Pt6ZnGa [Cmmm] | r²SCAN+SOC | density of states within about 0.4 eV of the Fermi level: 0.813 states/eV per atom
ordered Zr1.5Ti0.5PbO2 [Amm2, no. 38] | PBEsol | density of states within about 0.4 eV of the Fermi level: 0.543 states/eV per atom | spin polarisation near the Fermi level: 15.26 % | largest spin moment on one atom: 0.470 μB
ZrMo3S5Te3 [P3m1, no. 156] | r²SCAN+D3(BJ) | density of states within about 0.4 eV of the Fermi level: 0.208 states/eV per atom | spin polarisation near the Fermi level: 24.73 % | largest spin moment on one atom: 0.341 μB
ordered NbAs0.125P0.875 [Cmm2, no. 35] | WC+SOC | density of states within about 0.4 eV of the Fermi level: 0.275 states/eV per atom
Ta2AlSn3 [Fmm2, no. 42] | PBEsol | density of states within about 0.4 eV of the Fermi level: 0.553 states/eV per atom | shear modulus (Hill average): 48.76 GPa | Young's modulus (Hill average): 124.3 GPa | highest zone-centre vibration of the computed cell: 297.9 cm⁻¹ | Poisson's ratio (Hill average): 0.275 | longitudinal speed of sound in a polycrystal: 4.047 km/s
Ru4NiRh3P4 [P-43m, no. 215] | BEEF-vdW (remark: doubtful) | density of states within about 0.4 eV of the Fermi level: 0.769 states/eV per atom
AgC2S2O6F6 [P-1] | r2SCAN | density of states within about 0.4 eV of the Fermi level: 0.134 states/eV per atom
Hf6ZnAg5 [Cmm2, no. 35] | r2SCAN | density of states within about 0.4 eV of the Fermi level: 0.455 states/eV per atom
LaCuAl2Ga [Fmm2] | PBEsol | density of states within about 0.4 eV of the Fermi level: 0.319 states/eV per atom | highest zone-centre vibration of the computed cell: 322.6 cm⁻¹ | energy of mixing from LaCuGa3 and LaCuAl3 in the I4mm structure: -43.69 meV/atom
Sc2GaZr3N6 [C2/m, no. 12] | PBEsol | density of states within about 0.4 eV of the Fermi level: 0.237 states/eV per atom | shear modulus (Hill average): 152.8 GPa | Young's modulus (Hill average): 376.2 GPa | highest zone-centre vibration of the computed cell: 569.4 cm⁻¹ | energy of mixing from ScZrN2 and GaZrN2 in the P4/mmm structure: 19.12 meV/atom | Poisson's ratio (Hill average): 0.231
Sc2HfN2 [Immm, no. 71] | r2SCAN | density of states within about 0.4 eV of the Fermi level: 0.449 states/eV per atom | highest zone-centre vibration of the computed cell: 545.7 cm⁻¹
La2CuLiSi2 [Amm2, no. 38] | LDA | density of states within about 0.4 eV of the Fermi level: 0.440 states/eV per atom
Pt2InF8 [C2/m] | rVV10 | density of states within about 0.4 eV of the Fermi level: 0.272 states/eV per atom
Ge2Nb4GaSiSb4 [I-42m, no. 121] | HSE06 | density of states within about 0.4 eV of the Fermi level: 0.209 states/eV per atom | highest zone-centre vibration of the computed cell: 327.7 cm⁻¹ | energy of mixing from GeNb2SiSb2 and GeNb2GaSb2 in the P-4m2 structure: -10.18 meV/atom
ordered Ba0.5Sr0.5MgSi [P4mm, no. 99] | optB88-vdW | density of states within about 0.4 eV of the Fermi level: 0.150 states/eV per atom
PtAu [R-3m, no. 166] | HSE06 | density of states within about 0.4 eV of the Fermi level: 0.409 states/eV per atom
ordered ScZn0.75Cd0.25Sn [Imm2, no. 44] | PBEsol | density of states within about 0.4 eV of the Fermi level: 0.431 states/eV per atom
TiW2MoSi8 [Cmmm, no. 65] | PBEsol | density of states within about 0.4 eV of the Fermi level: 0.246 states/eV per atom | shear modulus (Hill average): 171.9 GPa | Young's modulus (Hill average): 403.6 GPa | Poisson's ratio (Hill average): 0.174 | longitudinal speed of sound in a polycrystal: 7.577 km/s | transverse speed of sound in a polycrystal: 4.761 km/s
CaMg3Rh4N4 [I-42m] | AM05 | density of states within about 0.4 eV of the Fermi level: 0.390 states/eV per atom | energy of mixing from CaRhN and MgRhN in the P42/mmc structure: -0.351 meV/atom
Ta3AlC2 [P6_3/mmc, no. 194] | SCAN | density of states within about 0.4 eV of the Fermi level: 0.176 states/eV per atom
TaRh2 [P-1, no. 2] | HSE06 | density of states within about 0.4 eV of the Fermi level: 0.418 states/eV per atom
GdGaAl3 [Fmm2, no. 42] | r2SCAN | density of states within about 0.4 eV of the Fermi level: 0.454 states/eV per atom | spin polarisation near the Fermi level: -0.49 % | highest zone-centre vibration of the computed cell: 387.4 cm⁻¹ | largest spin moment on one atom: 7.196 μB
V3Si2Ge4 [C2, no. 5] | r²SCAN+rVV10 | density of states within about 0.4 eV of the Fermi level: 0.470 states/eV per atom
In2Ge2ScGaTe6 [C2, no. 5] | HSE06 | density of states within about 0.4 eV of the Fermi level: 0.241 states/eV per atom